First-principles data

crystal, space group, case, method, remark, result
amorphous oxide with a metal composition of In:Ga:Zn = 4:1:1, -, "In atom (neighbours O at 2.12, 2.19, 2.20, 2.28, 2.30 and 2.31 Å; nearest metal Ga at 3.13 Å; 3.01 Å from the defect) at interstitial H (charge 0; as H on metal; nearest metals In at 2.2 Å, In at 2.6 Å, Ga at 2.6 Å, In at 2.7 Å and In at 3.0 Å)", LAK on r2SCAN geometries, a learned potential made the glass; the structure isn't a minimum in HSE06; the isotropic part lacks core polarization; this form is never the stable one in HSE06, ¹¹⁵In isotropic hyperfine coupling constant -26.9 MHz; ¹¹⁵In A-tensor principal value (smallest by absolute value) -26.5 MHz; ¹¹⁵In hyperfine coupling tensor principal component (intermediate in magnitude) -27.1 MHz; principal ¹¹⁵In hyperfine coupling constant of greatest magnitude -27.2 MHz
amorphous oxide with a metal composition of In:Ga:Zn = 1:1:2, -, "O atom (bonded to 1 Ga and 2 Zn; 3.55 Å from the defect) at an O vacancy holding one H (charge -1; as H on metal; the missing O was bonded to 1 In and 2 Zn; nearest metals Zn at 1.6 Å, Zn at 1.9 Å, In at 2.0 Å, Zn at 3.0 Å and Zn at 3.1 Å)", HSE06 on r2SCAN geometries, "such values missed their lab check; a learned potential made the glass; it may ionize in a larger cell; metals trap two of the electrons, and in HSE06 such forms are almost never as stable as charge +1; the sign means little, as η is near 1", ¹⁷O quadrupolar coupling constant C_Q -4.34 MHz
gas-phase reaction CH3CH2OH + cyclo[OSiH2OSiH2OSiH2] → CH3CH2OSiH2OSiH2OSiH2OH, -, second reactant: a molecular model of a siloxane ring of three Si; surface modeled: silica, r2SCAN-D4//ωB97X-D3(BJ), not checked against measurements, activation enthalpy ΔH‡ at 298 K for the singlet pathway from isolated reactants 72.1 kJ/mol
baddeleyite-type HfO2, -, "P_{O} center, charge 0, spin 1/2, on the O site with 3 Hf at a mean 2.08 Å, about C1 symmetry, nucleus: O with 3 Hf at 2.06 to 2.17 Å, 2.59 Å from the atom with the most spin", HSE06 hybrid DFT, "this charge is never the stable one; the sign means little, as η is near 1", ¹⁷O NQCC 1.31 MHz; quadrupolar asymmetry parameter ηQ 1
ordered Sc0.125Al0.875N, "Cm, #8", "Si_{N} center, chemically ordered alloy, 2a site, 4 Al neighbors, mean bond length 1.94 Å", HSE06 hybrid DFT, -, "dNN(Si–Al) at q = -1 2.26 Å; Si displacement from the ideal lattice site, charge state -1 0.06 Å"
amorphous Ga-Zn-O with Ga:Zn = 1:5, -, "O atom (neighbours Ga at 1.85 Å (which has 4 O), Zn at 1.96 Å (3 O), Zn at 2.09 Å (5 O), Zn at 2.13 Å (4 O); 3.35 Å from the defect) at an O vacancy (charge +1; the missing O was bonded to 4 Zn; nearest metals Zn at 1.8 Å, Zn at 1.9 Å, Zn at 2.0 Å, Zn at 2.4 Å and Zn at 3.1 Å)", LAK on r2SCAN geometries, a learned potential made the glass; this form is never the stable one in HSE06, s-like net spin within the atom's PAW radius 0.005 electrons; on-site p spin magnetisation within the PAW radius 0.046 electrons
periclase (MgO), -, "Sb_{Mg} center, charge state +3, free-carrier scattering neglected, defect concentration 1 × 10²⁰ cm⁻³", r2SCAN + T-matrix and Boltzmann transport, this method missed its lab check on dopants that give free carriers; the defect's scattering is probably a little low, lattice contribution to the thermal conductivity at 200 K 50.6 W m⁻¹ K⁻¹; lattice contribution to the thermal conductivity at 400 K 28.5 W m⁻¹ K⁻¹; lattice contribution to the thermal conductivity at 600 K 19.5 W m⁻¹ K⁻¹
CuCl2(001), -, "ligand transfer Cl* + H(Me2amd) → Me2amd* + HCl (Me2amd = N,N'-dimethylacetamidinate), which hands Me2amd to a top Cu atom (originally bonded to 4 Cl), 1.67 nm² cell", HSE06-D3(BJ)//r2SCAN+rVV10, not checked against measurements; a lower magnetic state may exist; a surface atom is also pulled from its site; its electronic state is in doubt, energy of the adsorbed product state with respect to the separated reactants 1.88 eV